First-principles data

| crystal | symmetry | system | theory | result |
|---|---|---|---|---|
| Ca3Cu4Si2 | C2/m | neutral Ca vacancy (13-fold site), 27-atom cell | LDA | average DOS within approximately ±0.4 eV of the Fermi level 0.467 states/eV per atom |
| monoclinic ordered HfPtSe₁.₅Te₂.₅ | Cm | Sb_{Te} (site 4 of 5), dopant: Sb, 10% | HSE12s | average DOS within approximately ±0.4 eV of the Fermi level 0.153 states/eV per atom |
| Ga3S4 | C2/m | - | BEEF-vdW | average DOS within approximately ±0.4 eV of the Fermi level 0.187 states/eV per atom |
| rhombohedral TiW₂Mo₄Al | R3̄m | Al_{Ti}⁰, periodic cell with 32 atoms | HISS | average DOS within approximately ±0.4 eV of the Fermi level 0.671 states/eV per atom |
| hexagonal Zr₆IrSn₂ | P6̄2m | As_{Sn}, 1/6 substitution | r²SCAN | average DOS within approximately ±0.4 eV of the Fermi level 0.899 states/eV per atom |
| monoclinic Ge₃C₄ | Cm | Si_{Ge} (site 4 of 6), 1/18 substitution | r²SCAN | average DOS within approximately ±0.4 eV of the Fermi level 0.153 states/eV per atom |
| CrB-type zirconium monosilicide | - | Ti_{Zr}, 1/12 substitution | r²SCAN | average DOS within approximately ±0.4 eV of the Fermi level 0.335 states/eV per atom |
| monoclinic NbW₂S₃Te₂Se | Cm | - | rVV10 | average DOS within approximately ±0.4 eV of the Fermi level 0.384 states/eV per atom; ΔH_mix relative to NbW₂S₃Te₃ (Cm) and NbW₂S₃Se₃ (Cm) 4.202 meV per atom |